Simulation summary

At the MS0 level, Sr substituting for Hf in cotunnite HfO2 in Pnma (1 in 16) shows a net spin moment of the cell of 2 μB and a largest spin moment on one atom of 0.459 μB.

At the DFT (PBEsol) level, AlCd8S24Zn15 in P3m1 (remark: doubtful: the moment doesn't fit the electron count, so bands are partly filled on this k-mesh) shows a largest spin moment on one atom of 0.024 μB.

According to DFT (PBEsol), a Ca_Nb center in LiNbO2 in P6_3/mmc (1 in 8) (remark: doubtful: the moment doesn't fit the electron count, so bands are partly filled on this k-mesh) has a net spin moment of the cell of 0.875 μB and a largest spin moment on one atom of 0.127 μB.

According to AM05, a V_Na^0 center in Na4O5Tc in I4 (30-atom cell) has a density of states within about 0.4 eV of the Fermi level of 0.444 states/eV per atom.

According to DFT (PBEsol), a P_O center (site 2 of 3) in Al4CO4 in Cmc2_1 (1 in 16) (remark: doubtful) has a net spin moment of the cell of 0.500 μB and a largest spin moment on one atom of 0.171 μB.

According to hybrid DFT (HSE06), BeMgP4Pb2 in I-4 has an elastic constant C44 of 46.24 GPa, a Poisson's ratio (Hill average) of 0.266, a longitudinal speed of sound in a polycrystal of 4.669 km/s, a transverse speed of sound in a polycrystal of 2.637 km/s and an elastic Debye temperature of 306.2 K.

According to PET-MAD-S 1.6 (machine-learned potential), AlRh6Ti in Pmm2 has an energy of mixing from Rh3Al and Rh3Ti in the Pmmn structure of -5.696 meV/atom.

According to DFT (r2SCAN), a Zn_Cd^0 center in CdMgS6Zn4 in R3m (48-atom cell, from the pure elements) has a defect formation energy of -0.5 eV.

According to HISS, BaSrTe2 (11-20) in R3m (9.4 Å film) has an electron affinity of 2.1 eV.

At the PET-OMAD-S (machine-learned potential) level, Mg2Sc2Zr in I4/mmm shows a shear modulus (Hill average) of 25.03 GPa, a Young's modulus (Hill average) of 63.68 GPa, an elastic constant C11 of 90.68 GPa, an elastic constant C12 of 11.88 GPa, an elastic constant C13 of 37.75 GPa and an elastic constant C33 of 63.34 GPa.

At the DFT (r2SCAN) level, a Ta_Ba center in EuGe2-type BaSi2 (16.7% Ta) shows a mean distance from the doped site to its 6 nearest neighbours of 2.749 Å and a change in volume per atom of -1.457 %.

At the r2SCAN+rVV10 level, NiP2W (10-10) in P6_3/mmc (8.6 Å film) shows a surface energy of 2.2 J/m².